First-principles data

With LC-ωPBE-D3(BJ)/SMD//B3LYP-D4, we obtain for cleavage of the Si–C bond in Si(CH3)2(OH)-CH3, a molecular model of low-k organosilicate glass, by the OH⁻ ion in water (direct reaction in 1 M etchant without forming an adduct, 3 extra explicit solvent waters) (remark: this method missed its lab check; B3LYP-D4 and ωB97M-V disagree, so the saddle may be misplaced) a Gibbs energy barrier at 25 °C (largest rise from the reactants or any minimum reached first) of 161.8 kJ/mol and a log10 of the Eyring rate per bond in s⁻¹ (25 °C, 1 mol/L of etchant) of -15.6.

With ωB97M-V/C-PCM//B3LYP-D4, we obtain for the aqueous-phase H3O⁺-promoted hydrolysis of the Si–O linkage in Si(CH3)3-OSi(CH3)3 (direct reaction in 1 M etchant without forming an adduct, 3 extra explicit solvent waters) (remark: this method missed its lab check; a structure keeps a stray imaginary mode; probably too high, as the hydronium must stay beside the bond) a Gibbs energy barrier at 25 °C (largest rise from the reactants or any minimum reached first) of 87.1 kJ/mol and a log10 of the Eyring rate per bond in s⁻¹ (25 °C, 1 mol/L of etchant) of -2.5.

Calculations on the aqueous cleavage of the In-O bond of [In(OH)3-OSi(OH)3]⁻ (a cluster model of a silicate of In) by F⁻ (3 additional explicit water molecules, 1 M etchant, pathway in which the metal first binds the incoming group) with ωB97M-V/SMD//B3LYP-D4 (remark: this method missed its lab check; continuum solvation is poor at so high a charge; the metal has fewer neighbors than in many solids, so may react far more easily than its film; the metal may hold too few waters; ωB97M-V's barriers on metals are below measured ones; forms with a further bridge, which can be much lower, were left out) yield a Gibbs energy barrier at 25 °C (largest rise from the reactants or any minimum reached first) of 41.1 kJ/mol and a log10 of the Eyring rate per bond in s⁻¹ (25 °C, 1 mol/L of etchant) of 5.6.

With LC-ωPBE-D3(BJ)/SMD//B3LYP-D4, we obtain for the aqueous cleavage of the Si-O bond of Si(OSiH3)3-OSiH3 (a cluster model of SiO2) by acid hydrolysis with H3O⁺ (3 further explicit waters, etchant at 1 mol/L, an alternative to the lowest path found, associative path) (remark: this method missed its lab check; probably too high, as the hydronium must stay beside the bond) a Gibbs energy barrier at 25 °C (largest rise from the reactants or any minimum reached first) of 98.5 kJ/mol.

Calculations on the aqueous cleavage of the Hf-O bond of Hf(OH)3-OY(OH)2(H2O) (a cluster model of doped or mixed HfO2) by HF with H3O⁺ (3 further explicit waters, etchant at 1 mol/L, its parts already together, a path on which the metal first binds the new group) with ωB97M-V/C-PCM//B3LYP-D4 (remark: this method missed its lab check; the metal has fewer neighbors than in many solids, so may react far more easily than its film; the metal may hold too few waters; ωB97M-V's barriers on metals are below measured ones; forms with a further bridge, which can be much lower, were left out) yield a Gibbs energy barrier at 25 °C (largest rise from the reactants or any minimum reached first) of 70.2 kJ/mol and a log10 of the Eyring rate per bond in s⁻¹ (25 °C, 1 mol/L of preassociated etchant) of 0.5.

With PBE0-D3(BJ)/SMD//B3LYP-D4, we obtain for H3O⁺-assisted Si–N scission of Si(OSiH3)(NH2)2-NHSiH3 (SiON cluster model) by HF in water (explicit solvation by 3 extra waters, 1 molar etchant in preassociated form, associative channel) (remark: this method missed its lab check; probably overstates the barrier, as another protonated group would leave first; ωB97M-V's Si-N barriers are far below those from measured etch rates) a Gibbs energy barrier at 25 °C (largest rise from the reactants or any minimum reached first) of 25.9 kJ/mol and a log10 of the Eyring rate per bond in s⁻¹ (25 °C, 1 mol/L of preassociated etchant) of 8.3.

Calculations on the aqueous cleavage of the Si-N bond of Si(OPO(OH)2)(OH)2-NHSiH3 (a cluster model of nitride in phosphoric acid) by HF2⁻ (extra explicit waters: 3, etchant: 1 M, mechanism: associative, path: alternative to the lowest found) with ωB97M-V/SMD//B3LYP-D4 (remark: this method missed its lab check; ωB97M-V's Si-N barriers are far below those from measured etch rates) yield a Gibbs energy barrier at 25 °C (largest rise from the reactants or any minimum reached first) of 30.7 kJ/mol.

With r2SCAN-D4/SMD//B3LYP-D4, we obtain for the aqueous cleavage of the Si-O bond of Si(OH)F2-OH by OH⁻ (extra explicit waters: 3, etchant: 1 M, mechanism: associative, path: alternative to the lowest found) (remark: this method missed its lab check) a Gibbs energy barrier at 25 °C (largest rise from the reactants or any minimum reached first) of 63.5 kJ/mol.

Calculations on the aqueous cleavage of the Si-Cl bond of Si(OSiH3)3-Cl (a cluster model of SiO2 with leftover Cl) by HF (extra explicit waters: 3, etchant: 1 M, mechanism: associative, path: alternative to the lowest found) with ωB97M-V/C-PCM//B3LYP-D4 (remark: this method missed its lab check) yield a Gibbs energy barrier at 25 °C (largest rise from the reactants or any minimum reached first) of 60.6 kJ/mol.

Calculations on the combined attack of HF and H3O⁺ on B(OH)F–OSi(OH)3 with B–O bond rupture in water (molecular model of borosilicate glass) (explicit solvation by 3 extra waters, 1 molar etchant in preassociated form, associative channel) with PBE0-D3(BJ)/SMD//B3LYP-D4 (remark: this method missed its lab check; rough, as its top isn't a saddle) yield a Gibbs energy barrier at 25 °C (largest rise from the reactants or any minimum reached first, even off the path) of 44.7 kJ/mol and a log10 of the Eyring rate per bond in s⁻¹ (25 °C, 1 mol/L of preassociated etchant) of 5.0.

Calculations on the aqueous cleavage of the Si-O bond of Si(OSi(OH)3)(OH)2-OSi(OH)3 (a cluster model of SiO2) by F⁻ (3 extra explicit H2O, [etchant] = 1 M, associative pathway) with LC-ωPBE-D3(BJ)/SMD//B3LYP-D4 (remark: this method missed its lab check) yield a Gibbs energy barrier at 25 °C (largest rise from the reactants or any minimum reached first) of 62.9 kJ/mol and a log10 of the Eyring rate per bond in s⁻¹ (25 °C, 1 mol/L of etchant) of 1.8.

Calculations on the wet-etch reaction in which NH3 in water breaks the Si-Si bond of silicon modeled as a SiH(SiH3)2-SiH3 cluster (with 3 extra explicit water molecules and 1 M etchant, via a direct route with no adduct, other than the lowest route identified) with DLPNO-CCSD(T)/CBS//B3LYP-D4 plus ωB97M-V/SMD solvation (remark: this method missed its lab check; rough, as a constrained structure stands in for a saddle) yield a Gibbs energy barrier at 25 °C (largest rise from the reactants or any minimum reached first) of 174.8 kJ/mol.

Calculations on Si-O bond breaking by H2O in the water-solvated Si(OH)3-OSiH3 cluster model of SiO2 (in neat water with 3 additional explicit waters, associative route) with LC-ωPBE-D3(BJ)/SMD//B3LYP-D4 (remark: this method missed its lab check) yield a Gibbs energy barrier at 25 °C (largest rise from the reactants or any minimum reached first) of 84.4 kJ/mol and a log10 of the Eyring rate per bond in s⁻¹ (25 °C, in pure water) of -2.0.

Calculations on Si–O bond cleavage in SiF3-OB(OH)2 (a borosilicate glass cluster model) by HF2⁻ in aqueous solution (3 extra explicit H2O, [etchant] = 1 M, associative pathway) with LC-ωPBE-D3(BJ)/SMD//B3LYP-D4 (remark: this method missed its lab check) yield a Gibbs energy barrier at 25 °C (largest rise from the reactants or any minimum reached first) of 23.0 kJ/mol and a log10 of the Eyring rate per bond in s⁻¹ (25 °C, 1 mol/L of etchant) of 8.8.

With ωB97M-V/SMD//B3LYP-D4, we obtain for Ge–Si bond oxidation by peracetic acid in water (Ge(OH)2F–SiH3 cluster model of SiGe) (1 M etchant, +3 explicit H2O, multi-step oxidation) (remark: this method missed its lab check; a lower path may exist; ωB97M-V's barriers for Ge and SiGe are far above those from measured etch rates) a Gibbs energy barrier at 25 °C (largest rise from the reactants or any minimum reached first) of 75.4 kJ/mol, a log10 of the Eyring rate per bond in s⁻¹ (25 °C, 1 mol/L of etchant) of -0.4 and a log10 of the second-order Eyring rate constant per bond in L mol⁻¹ s⁻¹ (25 °C, dilute limit) of -0.4.

With r2SCAN-D4/SMD//B3LYP-D4, we obtain for the Si-O bond-breaking step in wet etching of low-k OSG (modeled by the Si(CH3)2(OH)-OH cluster) by aqueous F⁻ (3 extra explicit H2O, [etchant] = 1 M, associative pathway) (remark: this method missed its lab check) a Gibbs energy barrier at 25 °C (largest rise from the reactants or any minimum reached first) of 86.4 kJ/mol and a log10 of the Eyring rate per bond in s⁻¹ (25 °C, 1 mol/L of etchant) of -2.3.

With DLPNO-CCSD(T)/CBS//B3LYP-D4 plus ωB97M-V/SMD solvation, we obtain for Si–H oxidation in Si(SiH3)3–H (Si cluster model) by H2O2(aq) (1 M etchant, +3 explicit H2O, multi-step oxidation) (remark: this method missed its lab check) a Gibbs energy barrier at 25 °C (largest rise from the reactants or any minimum reached first) of 156.3 kJ/mol and a log10 of the Eyring rate per bond in s⁻¹ (25 °C, 1 mol/L of etchant) of -14.6.

Calculations on the Si–C bond-breaking reaction between H2O and the organosilicate low-k model compound Si(CH3)3-CH3 in the aqueous phase (3 further explicit waters, in pure water, dissociative path) with ωB97M-V/C-PCM//B3LYP-D4 (remark: this method missed its lab check) yield a Gibbs energy barrier at 25 °C (largest rise from the reactants or any minimum reached first) of 232.7 kJ/mol and a log10 of the Eyring rate per bond in s⁻¹ (25 °C, in pure water) of -28.0.

Calculations on the wet-etch step in which aqueous HF cleaves the Si-H bond of SiGe (modeled as the cluster SiH(GeH3)2-H) (with 3 extra explicit water molecules and 1 M etchant, via a direct route with no adduct, other than the lowest route identified) with r2SCAN-D4/SMD//B3LYP-D4 (remark: this method missed its lab check) yield a Gibbs energy barrier at 25 °C (largest rise from the reactants or any minimum reached first) of 79.9 kJ/mol.

With ωB97M-V/SMD//B3LYP-D4, we obtain for the aqueous cleavage of the Si-O bond of Si(OH)3-OTi(OH)3 (a cluster model of a silicate of Ti) by HF with H3O⁺ (3 further explicit waters, etchant at 1 mol/L, its parts already together, associative path) (remark: this method missed its lab check; the metal has fewer neighbors than in many solids, so may react far more easily than its film; the metal may hold too few waters; forms with a further bridge, which can be much lower, were left out) a Gibbs energy barrier at 25 °C (largest rise from the reactants or any minimum reached first) of 43.0 kJ/mol and a log10 of the Eyring rate per bond in s⁻¹ (25 °C, 1 mol/L of preassociated etchant) of 5.3.

Calculations on the aqueous cleavage of the B-N bond of B(OH)2-NHBH2 (a cluster model of boron nitride) by acid hydrolysis with H3O⁺ (3 extra explicit H2O, [etchant] = 1 M, associative pathway) with ωB97M-V/SMD//B3LYP-D4 (remark: this method missed its lab check; probably too high, as the hydronium must stay beside the bond) yield a Gibbs energy barrier at 25 °C (largest rise from the reactants or any minimum reached first) of 103.4 kJ/mol, a log10 of the Eyring rate per bond in s⁻¹ (25 °C, 1 mol/L of etchant) of -5.3 and a log10 of the second-order Eyring rate constant per bond in L mol⁻¹ s⁻¹ (25 °C, dilute limit) of -5.3.

With LC-ωPBE-D3(BJ)/SMD//B3LYP-D4, we obtain for Zr–N bond scission in Zr(OH)3-NHZr(OH)3 (oxidized Zr nitride surface cluster) by aqueous HF in the presence of H3O⁺ (microsolvated by 3 additional H2O, c(preassociated etchant) = 1 mol/L, entering ligand first adds to the metal center) (remark: this method missed its lab check; rough, as its top isn't a saddle; the metal has fewer neighbors than in many solids, so may react far more easily than its film; the metal may hold too few waters; ωB97M-V's barriers on metals are below measured ones; forms with a further bridge, which can be much lower, were left out) a Gibbs energy barrier at 25 °C (largest rise from the reactants or any minimum reached first) of 58.8 kJ/mol and a log10 of the Eyring rate per bond in s⁻¹ (25 °C, 1 mol/L of preassociated etchant) of 2.5.

With DLPNO-CCSD(T)/CBS//B3LYP-D4 plus ωB97M-V/SMD solvation, we obtain for the aqueous cleavage of the B-F bond of [B(OH)F2-F]⁻ by water (helped by HF) (3 further explicit waters, etchant at 1 mol/L, an alternative to the lowest path found, direct path with no adduct) (remark: this method missed its lab check) a Gibbs energy barrier at 25 °C (largest rise from the reactants or any minimum reached first) of 90.2 kJ/mol.

With ωB97M-V/C-PCM//B3LYP-D4, we obtain for the aqueous cleavage of the In-O bond of In(OH)2(H2O)-OSi(OH)3 (a cluster model of a silicate of In) by HF (3 further explicit waters, etchant at 1 mol/L, a path on which the metal first binds the new group) (remark: this method missed its lab check; the metal has fewer neighbors than in many solids, so may react far more easily than its film; the metal may hold too few waters; ωB97M-V's barriers on metals are below measured ones; forms with a further bridge, which can be much lower, were left out) a Gibbs energy barrier at 25 °C (largest rise from the reactants or any minimum reached first) of 36.0 kJ/mol and a log10 of the Eyring rate per bond in s⁻¹ (25 °C, 1 mol/L of etchant) of 6.5.

With ωB97M-V/SMD//B3LYP-D4, we obtain for H3PO4-mediated Ga–O bond scission in the Ga2O3 model cluster Ga(OH)2(H2O)-OGa(OH)2(H2O) in water (+3 explicit H₂O, c(etchant) = 1 mol/L, metal first coordinates the entering group, alternative to the most favorable path found) (remark: this method missed its lab check; the metal has fewer neighbors than in many solids, so may react far more easily than its film; the metal may hold too few waters; ωB97M-V's barriers on metals are below measured ones; forms with a further bridge, which can be much lower, were left out) a Gibbs energy barrier at 25 °C (largest rise from the reactants or any minimum reached first) of 35.1 kJ/mol.

With r2SCAN-D4/SMD//B3LYP-D4, we obtain for the HF-facilitated splitting of the Si–N linkage of Si(NHSiH3)2F-NHSiH3 (a molecular model of silicon nitride) by water in aqueous media (extra explicit waters: 3, etchant: 1 M, mechanism: associative, path: alternative to the lowest found) (remark: this method missed its lab check; ωB97M-V's Si-N barriers are far below those from measured etch rates) a Gibbs energy barrier at 25 °C (largest rise from the reactants or any minimum reached first) of 54.9 kJ/mol.

With DLPNO-CCSD(T)/CBS//B3LYP-D4 plus ωB97M-V/SMD solvation, we obtain for the aqueous reaction PH(O)(OCH2CH3)-OCH2CH3 + OH⁻ (P–O bond scission) (3 extra explicit H2O, [etchant] = 1 M, associative pathway) (remark: this method missed its lab check) a Gibbs energy barrier at 25 °C (largest rise from the reactants or any minimum reached first) of 71.2 kJ/mol and a log10 of the Eyring rate per bond in s⁻¹ (25 °C, 1 mol/L of etchant) of 0.3.

Calculations on Si–Ge bond cleavage in SiH2F-GeH3 (a cluster model of SiGe) by F⁻ in aqueous solution (3 extra explicit H2O, [etchant] = 1 M, associative pathway) with LC-ωPBE-D3(BJ)/SMD//B3LYP-D4 (remark: this method missed its lab check; ωB97M-V's barriers for Ge and SiGe are far above those from measured etch rates) yield a Gibbs energy barrier at 25 °C (largest rise from the reactants or any minimum reached first) of 72.0 kJ/mol and a log10 of the Eyring rate per bond in s⁻¹ (25 °C, 1 mol/L of etchant) of 0.2.

With r2SCAN-D4/SMD//B3LYP-D4, we obtain for the aqueous cleavage of the Si-O bond of Si(C2H5)(OH)2-OSiH3 (a cluster model of a low-k film or a silane's monolayer) by water (in neat water with 3 additional explicit waters, associative route) (remark: this method missed its lab check) a Gibbs energy barrier at 25 °C (largest rise from the reactants or any minimum reached first) of 96.6 kJ/mol and a log10 of the Eyring rate per bond in s⁻¹ (25 °C, in pure water) of -4.1.

Calculations on the aqueous cleavage of the Si-Si bond of Si(OH)F-Si on an edge of a ten-atom cage cut from silicon and capped with H, as on a (100) face (a cluster model of silicon) by water (3 further explicit waters, in pure water, an alternative to the lowest path found, associative path) with PBE0-D3(BJ)/SMD//B3LYP-D4 (remark: this method missed its lab check) yield a Gibbs energy barrier at 25 °C (largest rise from the reactants or any minimum reached first) of 72.8 kJ/mol.

With r2SCAN-D4/SMD//B3LYP-D4, we obtain for aqueous-phase Ga–P bond scission in the GaP cluster model Ga(OH)2(H2O)-PH2 by CH3COOH (+3 explicit H₂O, c(etchant) = 1 mol/L, metal first coordinates the entering group, alternative to the most favorable path found) (remark: this method missed its lab check; the metal has fewer neighbors than in many solids, so may react far more easily than its film; the metal may hold too few waters; ωB97M-V's barriers on metals are below measured ones) a Gibbs energy barrier at 25 °C (largest rise from the reactants or any minimum reached first) of 62.1 kJ/mol.

Calculations on aqueous acid attack by H3O⁺ on cluster-modeled GaP (GaCl2(H2O)-PH2) with hydrolytic Ga-P bond rupture (3 extra explicit H2O, [etchant] = 1 M, hydrolysis pathway) with r2SCAN-D4/SMD//B3LYP-D4 (remark: this method missed its lab check; the metal has fewer neighbors than in many solids, so may react far more easily than its film; the metal may hold too few waters; ωB97M-V's barriers on metals are below measured ones) yield a Gibbs energy barrier at 25 °C (largest rise from the reactants or any minimum reached first) of 43.3 kJ/mol and a log10 of the Eyring rate per bond in s⁻¹ (25 °C, 1 mol/L of etchant) of 5.2.